## WC [P63/mmc], (10-10) surface, 5.1 Å film
PBEsol results
density of states within about 0.2 eV of the Fermi level: 0.748 states/eV per atom

## CuSnO2 [P4mm]
rev-vdW-DF2 results
density of states within about 0.2 eV of the Fermi level: 0.432 states/eV per atom
mean Fermi velocity: 3.287 10⁵ m/s

## FeTe2, (010) film, about 9 Å thick, with S for the outermost Te
r2SCAN+rVV10 results
remark: doubtful
density of states within about 0.2 eV of the Fermi level: 0.485 states/eV per atom
spin polarisation near the Fermi level: 4.45 %
largest spin moment on one atom: 2.405 μB

## L12 Ni3Fe
LDA results
density of states within about 0.2 eV of the Fermi level: 0.798 states/eV per atom
mean Fermi velocity: 2.989 10⁵ m/s
spin polarisation near the Fermi level: -59.75 %
largest spin moment on one atom: 2.737 μB
experiment: ordered moment 3 μB (for Fe, ordered alloy, approximate value, neutron scattering)

## ZrTiCoSi2 [I-4m2], (100) surface, 7.5 Å film
revPBE results
density of states within about 0.2 eV of the Fermi level: 0.679 states/eV per atom
spin polarisation near the Fermi level: -16.36 %
largest spin moment on one atom: 0.775 μB

## orthorhombic Ta2NbN3 (010) surface [No. 44], slab thickness = 13.5 Å
PBEsol results
density of states within about 0.2 eV of the Fermi level: 0.366 states/eV per atom

## rutile-type chromium dioxide (100) surface, slab thickness = 8.8 Å
PBE results
density of states within about 0.2 eV of the Fermi level: 0.360 states/eV per atom
spin polarisation near the Fermi level: 100 %
largest spin moment on one atom: 2.201 μB

## tetragonal HfZrCN (110) surface [No. 123], slab thickness = 6.9 Å
PBEsol results
remark: doubtful: the k-mesh, or the interpolation on it, may be too coarse
density of states within about 0.2 eV of the Fermi level: 0.279 states/eV per atom

## Fe3Co [Cmmm]
PBEsol results
remark: doubtful
density of states within about 0.2 eV of the Fermi level: 0.736 states/eV per atom

## Zr2Ir [I4/mcm], (101) surface, 8.5 Å film
PBEsol results
density of states within about 0.2 eV of the Fermi level: 1.099 states/eV per atom

## La3Mg, (111) film, about 12 Å thick, with Ag for the outermost La
PBE results
remark: doubtful
density of states within about 0.2 eV of the Fermi level: 0.653 states/eV per atom

## tetragonal LaPd2Sb2 (100) surface [No. 129], slab thickness = 9.3 Å
r2SCAN+rVV10 results
density of states within about 0.2 eV of the Fermi level: 0.516 states/eV per atom